Computed values

Sb(0001)/Mo-terminated MoC(0001) interface by r2SCAN+rVV10 => ideal work of separation 1.74 J/m², adhesion work (no more than twice the surface energy of the metal) 0.601 J/m², contact angle θ 0 degrees, equilibrium interface separation deq 2.38 angstrom
Pcca BiGaO3(010) on 4H SiC(11-20) by r2SCAN+rVV10 => ideal work of separation 1.21 J/m², shortest interfacial contact distance 1.72 angstrom, dipole-induced potential shift at the interface -2.24 eV
cubic Tl2Sc6O (space group Fm-3m, cubic) by r²SCAN => net magnetization 0.44 μ_B/atom
P63/mmc Ti(0001) on Pn-3m Cu2O(111) by r2SCAN+rVV10 => shortest interfacial contact distance 1.91 angstrom, dipole-induced potential shift at the interface 0.124 eV
hexagonal Be4Zr13B22 (space group P-6, hexagonal) by r²SCAN => net magnetization 0.00 μ_B/atom
I4/mcm Ir3Si(101) on Fddd TiSi2(001) by r2SCAN+rVV10 => ideal work of separation 5.02 J/m², shortest interfacial contact distance 2.31 angstrom, contact potential difference V_CPD 1.48 eV
CaGaGeN3 (space group Cc) by DD-RSH-CAM with spin-orbit coupling => theoretical band gap 4.40 eV
Fe5Co4Al (space group P4/mmm), double counting: fixed, kelvin: 600 by r2SCAN+DMFT at 600 K with a fixed double counting => magnetic-ion PDOS normalized to the total DOS at the poorer DMFT gap edge (0 when the gap is absent or determined by a wide band) 0.00 %
KCl(100) on a KI(100) substrate by r2SCAN+rVV10 => ideal work of separation 0.163 J/m², shortest interfacial contact distance 3.40 angstrom, dipole-induced potential shift at the interface -0.498 eV
Pm-3m FeCo(110) on Pnma SrSnO3(001) by r2SCAN+rVV10 with HSE06 band edges (remark: this method failed a lab check: a barrier's change between two metals on one substrate) => Ec − EF at the interface 0.0338 eV, EF − Ev at the interface 3.54 eV
tetragonal Co2ZrSi2 (space group I4/mmm, tetragonal) by r²SCAN => crystallographic density Dx 6.63 g/cm3, energy relative to competing phases -51 meV atom⁻¹, E_coh 5.64 eV atom⁻¹, density of states at the Fermi level 0.41 per eV per atom
cubic Al2Zr6O (space group Fm-3m, cubic) by r²SCAN => shear elastic modulus 47 GPa, Young's modulus 125 GPa
LaSn3(100) on a KBr(100) substrate by r2SCAN+rVV10 => shortest interfacial contact distance 3.27 angstrom, dipole-induced potential shift at the interface 1.44 eV
cubic BiSc3 (space group Pm-3m, cubic) by r2SCAN+rVV10 => shear elastic modulus 27 GPa, Young's modulus 72 GPa
Mg(0001) on a NbP(103) substrate by r2SCAN+rVV10 => ideal work of separation 1.72 J/m², shortest interfacial contact distance 2.45 angstrom, contact potential difference V_CPD -1.15 eV
stack of two Nb2CS2 monolayers by r2SCAN+rVV10 (remark: this method failed a lab check: work of separation) => W_sep 0.381 J/m²
HoHg(110)/AlN(11-20) by r2SCAN+rVV10 with HSE06 band edges (remark: this method failed a lab check: a barrier's change between two metals on one substrate; 4f levels left out) => Ec − EF at the interface 2.52 eV, EF − Ev at the interface 3.12 eV
ThCuSn (space group P63/mmc) by r2SCAN+rVV10 => ΔHf -0.51 eV atom⁻¹
ZnF2(100) on a NiF2(100) substrate by r2SCAN+rVV10 => ideal work of separation 1.81 J/m², shortest interfacial contact distance 1.98 angstrom, dipole-induced potential shift at the interface -0.207 eV
Ti(0001) on a GaGeTe(0001) substrate by r2SCAN+rVV10 => shortest interfacial contact distance 2.72 angstrom, dipole-induced potential shift at the interface 0.230 eV
In0.125Ga0.875As0.625Sb0.375/Al0.6875Ga0.3125As0.3125Sb0.6875 heterojunction, strained to InP (001) by HSE06 + spin-orbit coupling => conduction band offset ΔEc (positive if lower in In0.125Ga0.875As0.625Sb0.375) 0.628 eV, valence band offset ΔEv (positive if lower in Al0.6875Ga0.3125As0.3125Sb0.6875) 0.0706 eV, theoretical band gap of In0.125Ga0.875As0.625Sb0.375 0.596 eV, theoretical band gap of Al0.6875Ga0.3125As0.3125Sb0.6875 1.29 eV
Ba3Pt deposited on ZrO2 by r2SCAN with HSE06 band edges (remark: a learned potential made the glass; doubtful) => EF − Ev at the interface 4.37 eV
Cmm2 V2MoO8(010) on P63/mmc MoS2(0001) by r2SCAN+rVV10 => ideal work of separation 0.273 J/m², shortest interfacial contact distance 2.94 angstrom, dipole-induced potential shift at the interface 1.15 eV
Ru(10-10) on a tetragonal PbTiO3(100) substrate by r2SCAN+rVV10 (remark: this method failed a lab check: work of separation) => ideal work of separation 2.07 J/m²